Simulation summary

1. bare, unpassivated (0001) surface of the α polymorph of Al₂O₃, surface Al atom (bonded to H and 3 O; 0.5 Å above the adsorbate-free surface's top heavy atom) beside reacted Si2H6 (split into H5Si2 (on O) and H (on Al)), θ = 0.73 nm⁻²: r2SCAN ΔSCF on r2SCAN+rVV10 geometries (remark: its lab check passed, but had no case like this; other products may be lower) aluminum 2p3/2 core-electron binding energy shift (ΔCEBE) from the same level in the substrate -0.22 eV, initial-state Al 2p3/2 chemical shift referenced to the substrate signal -0.39 eV, final-state component of the Al 2p3/2 CLS (referenced to the substrate line) 0.17 eV
2. fluorinated β-Ga₂O₃(010) with 11.6 F/nm², reaction Ga(CH3)2* + F* + CH4(g) → Ga(CH3)3* + HF(g) at a top Ga atom (originally bonded to 3 F and 2 O), in-plane supercell area: 1.37 nm2: HSE06-D3(BJ)//r2SCAN+rVV10 (remark: not checked against measurements; a state may be metastable; the surface is metastable, as it has a lower form) reaction energy for uptake of the ligand 1.86 eV
3. the reaction W(Cp)* + O* → W* + cyclo[CH(O)CHCHCHCH]* on W(110): harmonic transition-state theory on RPBE//rev-vdW-DF2 (remark: the saddle is only one stage's, and another may be higher; the barrier may be too low, as DFT didn't follow the whole path; DFT didn't follow the whole path) log10 k_fwd (s⁻¹ per site, unit coverages) at 200 °C -20.1, log10 k_fwd (s⁻¹ per site, unit coverages) at 300 °C -14.6, log10 k_fwd (s⁻¹ per site, unit coverages) at 400 °C -10.8, log10 of the reverse rate constant in s⁻¹ at 300 °C, per site at unit coverages 4.9
4. Si(100)-(2×1), with one Cl on each dimer atom, etch step (*Si)2(*SiCl)SiCl → the surface without it + SiCl2(g) (SiCl2 leaving, with its neighbour's Cl; biaxially strained by -2%), 1.14 nm² cell: transition-state theory on RPBE//r2SCAN+rVV10 (remark: r2SCAN+rVV10 missed its lab check on barriers; for the first to leave a perfect terrace; the products lie above the transition state) barrier-crossing rate constant at 25 °C, expressed as log10(k/s⁻¹) -46.7, barrier-crossing rate constant at 250 °C, expressed as log10(k/s⁻¹) -20.0, barrier-crossing rate constant at 600 °C, expressed as log10(k/s⁻¹) -5.7
5. polar orthorhombic (Pca21) HfO2, stress-free: DFT (r2SCAN) (remark: not checked against measurements) bulk modulus (Voigt–Reuss–Hill average) 223 GPa, shear modulus G (VRH) 119 GPa
6. Se + Zr system (two neutral atoms in free space), head-on approach along the lowest potential curve found, at the stated c.m. energy: scalar-relativistic ωB97M-V (remark: not checked against measurements) r_min(E = 1 eV) 1.795 angstrom, r_min(E = 3 eV) 1.738 angstrom, r_min(E = 10 eV) 1.608 angstrom, r_min(E = 30 eV) 1.410 angstrom, r_min(E = 100 eV) 1.127 angstrom, r_min(E = 300 eV) 0.865 angstrom
7. third transition state in the aqueous oxidation of the Ge-H bond of GeF3-H by H2O2, 3 further explicit waters, etchant at 1 mol/L, multistep oxidation; at this point: H-O forms, Ge-H breaks and O-O breaks: ωB97M-V/SMD//B3LYP-D4 (remark: probably too high, as this functional overestimates saddles with a long O-O bond) Ge(central)–H(leaving) Wiberg index 0.56, partial charge on the central Ge from IAO population analysis 1.65 e, IAO atomic charge on the departing H atom -0.06 e
8. surface reaction TiCl₂_ads → TiCl_ads + Cl_ads on C54-type TiSi₂(131) terminated by both Si and Ti atoms (axis convention a < b < c): rev-vdW-DF2 (remark: this method missed its lab check; the saddle has no imaginary mode on a rigid slab) activation energy from the adsorbed reactant 1.15 eV
9. reactant complex of the gas-phase protolysis MoH2Cp2 + CH3OH → MoH(CH3O)Cp2 + H2, in the singlet electronic state: PW6B95-D3(BJ)//ωB97X-D3(BJ) (remark: not checked against measurements) ΔH_298 with respect to the isolated reactants -27.1 kJ mol⁻¹
10. OH-containing amorphous SiO₂ (OH/Si molar ratio 1/6, cell composition Si₃₆O₇₅H₆), reaction Si-O + NH3 → Si-NH2 + H-O of one molecule with one Si-O bond, on average for 3 bonds taken as representative: PBE0-D3(BJ) on r2SCAN+rVV10 geometries (remark: barely checked against measurements; the glass is a bond-switching model; probably about 0.2 eV too low, to judge by coupled cluster on molecules) transition-state energy relative to the gas-phase molecule and pristine glass 1.64 eV, Ea (from the molecule's lowest state next to the bond) 1.91 eV
11. amorphous TiO₂ surface with an OH density of 4.1 nm⁻², bis(2,4-dimethylpentadienyl)ruthenium adsorbed, 1.46 nm² periodic slab model: transition-state theory on rev-vdW-DF2//r2SCAN+rVV10 (remark: not checked against measurements; one patch of a glass that a learned potential made) activation energy of non-dissociative desorption at 250 °C (Arrhenius) 0.97 eV, base-10 logarithm of the rate constant for desorption of the intact molecule in s⁻¹ at 150 °C 6.1, base-10 logarithm of the rate constant for desorption of the intact molecule in s⁻¹ at 250 °C 8.4, base-10 logarithm of the rate constant for desorption of the intact molecule in s⁻¹ at 350 °C 9.8, base-10 logarithm of the rate constant for desorption of the intact molecule in s⁻¹ at 450 °C 10.9
12. Sn₄RhLi in #140, geometry optimized at the r²SCAN level: r2SCAN + spin-orbit coupling + Boltzmann transport with a constant relaxation time (remark: the same calculation in r2SCAN missed its lab check on Hall coefficients for a constant mean free path; a component's sign depends on the scattering that is assumed; may not be converged; so anisotropic that a polycrystal's value can lie far from the mean) ordinary Hall effect (OHE) coefficient in a weak a-axis magnetic field at 295 K (negative for electrons) 1.31 ×10⁻¹⁰ m³/C, weak-field ordinary Hall constant at 295 K for a c-axis field (positive if hole-like) -4.22 ×10⁻¹⁰ m³/C, orientationally averaged weak-field ordinary Hall coefficient at 295 K -0.538 ×10⁻¹⁰ m³/C
13. clean (1̄11) face of ZrO₂ in the monoclinic phase, Cl atom (in Cl4Si2; bonded to Si; Cl-Si 2.05 Å) of reacted Si2Cl6 (split into Cl4Si2 (on O and Zr) and 2 × Cl (on Zr)), θ = 0.75 nm⁻²: HSE06 ΔSCF on r2SCAN+rVV10 geometries (remark: not checked against measurements; other products may be lower) Cl 2p3/2 core-level shift (CLS) from the line of Cl bound to Si in gas-phase Si₂Cl₆ -0.71 eV
14. Mo(110) with adsorbed NH₃ and no other surface species or termination layer, intact molecule, surface coverage 0.89 nm^-2: rev-vdW-DF2 shortest bond length between an N atom of the adsorbate and an Mo atom of the surface 2.30 angstrom
15. SiO₂/4H-SiC stack with (0001) and (000-1) interfaces, added C atom (bonded to 1 C at 1.30 Å and 2 Si at 1.80 to 1.88 Å; 5.3 Å into the 4H-SiC from the interface at the C face (000-1) of 4H-SiC) at interstitial C (charge +1; spin moment 1 μB; 5.3 Å into the 4H-SiC from the interface at the C face (000-1) of 4H-SiC) in a stack: hybrid DFT (HSE06) (remark: one small model of the interface) ground-state IAO charge of C -0.53 e
16. amorphous Si3N4 with 4.3 NH2 and 4.3 NH per nm², reaction N-H* + MoCl5 → N-MoCl4* + HCl at a full inhibitor layer of butylamine (bound by BuNH2 → C4H11N*; 1.7 per nm²), 1.16 nm² cell, gas at 10 Pa: transition-state theory on rev-vdW-DF2//r2SCAN+rVV10 (remark: not checked against measurements; an unconfirmed saddle; its edge-sharing tetrahedra may be unusually reactive; its electronic state is in doubt; one patch of a glass that a learned potential made; the separated products may be too high; the slab has a lower form; with estimated vibrations) log10 of the site-normalized net reaction rate in s⁻¹ at 250 °C, with competing channels neglected 4.1, log10 of the site-normalized net reaction rate in s⁻¹ at 400 °C, with competing channels neglected 4.1, log10 of the site-normalized net reaction rate in s⁻¹ at 550 °C, with competing channels neglected 4.0